DFT results

DFT (r2SCAN) run on Cu1 Li24 Nb7 O28 in P1 finished: shear modulus of elasticity = 51 GPa, elastic modulus (E) = 129 GPa
r2SCAN+U run on Ag1 F4 Mn1 in P2_1/c finished: shear modulus of elasticity = 22 GPa, elastic modulus (E) = 59 GPa
r2SCAN+U run on Mo2 O4 Zn1 in Fd-3m finished: shear modulus of elasticity = 42 GPa, elastic modulus (E) = 116 GPa
DFT (r2SCAN) run on Cr1 S6 Ta3 in P6_322 finished: shear modulus of elasticity = 74 GPa, elastic modulus (E) = 175 GPa
r2SCAN+U run on B2 Ge1 Ni5 O10 in Pmc2_1 finished: shear modulus of elasticity = 79 GPa, elastic modulus (E) = 206 GPa
DFT (r2SCAN) run on bridgmanite (magnesium metasilicate) finished: shear modulus of elasticity = 177 GPa, elastic modulus (E) = 432 GPa [experimental value: shear modulus = 184.2 GPa (bridgmanite); MgSiO3 (phase not stated): Young's modulus = 90 GPa (ceramic)]
r2SCAN+rVV10 run on Se3 Ta1 Tl1 in Pnma finished: shear modulus of elasticity = 17 GPa, elastic modulus (E) = 44 GPa
DFT (r2SCAN) run on In3 S2 Se2 in C2/m finished: shear modulus of elasticity = 14 GPa, elastic modulus (E) = 38 GPa
DFT (r2SCAN) run on ScZr2Sb in P42/mmc finished: shear modulus of elasticity = 40 GPa, elastic modulus (E) = 106 GPa
DFT-LDA run on TaTe2 (tantalum ditelluride) in P6_3/mmc finished: shear modulus of elasticity = 22 GPa, elastic modulus (E) = 57 GPa
DFT (r2SCAN) run on Al1 Ca2 P3 Pt7 in I-4m2 finished: shear modulus of elasticity = 57 GPa, elastic modulus (E) = 153 GPa
r2SCAN+rVV10 run on I2 Li1 O4 Sb3 in Amm2 finished: shear modulus of elasticity = 31 GPa, elastic modulus (E) = 77 GPa
DFT (r2SCAN) run on Ag2WO4 (silver tungstate) in P-1 finished: shear modulus of elasticity = 16 GPa, elastic modulus (E) = 45 GPa
DFT (r2SCAN) run on InF3 (indium fluoride) in Cmcm finished: shear modulus of elasticity = 23 GPa, elastic modulus (E) = 52 GPa
DFT (r2SCAN) run on Mn1 Ru6 Si5 in P-3m1 finished: shear modulus of elasticity = 117 GPa, elastic modulus (E) = 307 GPa
DFT (PBEsol) run on Cu1 Si1 Y1 in P6_3/mmc finished: shear modulus of elasticity = 62 GPa, elastic modulus (E) = 156 GPa